tetragonal AlInN3Sc (space group P4mm, No. 99) was studied in PBE0 (remark: doubtful: the step to a band edge, which was taken from another method's bands, may not hold here), where its calculated smallest valence-to-conduction band gap at the same k-point equals 2.157 eV.

hexagonal Mo2Se8SnW (space group P-6m2, No. 187) (at the lattice parameters of WMo2VSe8) was studied in LDA, where its calculated energy band gap equals 0.00 eV.

TiMo (space group Cmmm) was studied in r²SCAN+rVV10 (remark: doubtful: it includes the strain energy of another functional's geometry), where its enthalpy of formation equals -0.07 eV/atom.

Pt3PdSi4 (space group Pm) (+2.4% biaxial strain in the (100) plane, other dimensions held) was studied in PBEsol, where its mean nearest-neighbour distance equals 2.436 Å, its shortest center-to-vertex distance in the Pd coordination polyhedron equals 2.437 Å and its longest Pd bond length in the first coordination shell equals 2.974 Å.

Within PET-OMat-S (machine-learned potential), trigonal N6Sc5Ti (space group P-3m1, No. 164) is found to have a lowest optical phonon frequency at Γ (imaginary shown as negative) of 113.7 cm^-1.

Within vdW-DF-C09, trigonal CuGa (space group P3m1, No. 156) is found to have a DOS near EF (about ±0.2 eV) of 0.323 states/eV per atom.

Within r2SCAN, GeSi2N4 (space group R3m) is found to have a hole eff. mass (directional harmonic avg.) of 0.846 m_0.

monoclinic AlAs8Ga7 (space group Cm, No. 8) (biaxially strained by +2% in the (100) plane) was studied in PET-OMAD-S (machine-learned potential), where its cell volume per atom equals 23.5 Å^3/atom.

Within revTPSS, a sheet of W3MoS7Te (-2.4% biaxial strain in its plane) is found to have a hole eff. mass (directional harmonic avg.) of 7.212 m_0.

GeSi3O8 (space group P3) (-1.2% biaxial strain in the (0001) plane) was studied in AM05, where its calculated smallest valence-to-conduction band gap at the same k-point equals 4.670 eV.

tetragonal O6Pb2TiZr (space group P4/mmm, No. 123) was studied in SevenNet-0 (machine-learned potential), where its cell volume per atom equals 13.7 Å^3/atom.

Within LDA (VWN), orthorhombic HfSi4Ti (space group Amm2, No. 38) (+1.5% uniaxial deformation along [100]) is found to have a DOS near EF (about ±0.2 eV) of 0.243 states/eV per atom.

monoclinic HfMoO5 (space group Cm, No. 8) (ordered, space group Cm, 71% unlike pairs) was studied in PBEsol, where its density ρ equals 5.943 g/cm^3, its mean nearest-neighbour distance equals 1.847 Å, its unit-cell edge length a equals 7.774 Å, its lattice parameter b equals 7.641 Å, its length of lattice vector c equals 6.970 Å and its angle between the a and c axes of the conventional cell equals 106.9 deg.

tetragonal Se4SnZr (space group I-4, No. 82) (biaxially strained by +1% in the (001) plane) was studied in GLLB-SC, where its calculated energy band gap equals 1.99 eV.

monoclinic CoGe4NiPd2 (space group Pm, No. 6) (+0.75% uniaxial deformation along [001]) was studied in LDA, where its DOS near EF (about ±0.2 eV) equals 0.314 states/eV per atom, its E(ε) − E(0) equals 0.337 meV per atom and its uniaxial tensile stress (negative in compression) equals 0.954 GPa.

Within PET-MAD-S 1.6 (machine-learned potential), monoclinic S2Se2SnZr (space group Pm, No. 6) (remark: doubtful: it includes the strain energy of another functional's geometry) is found to have an enthalpy of formation of -1.04 eV/atom.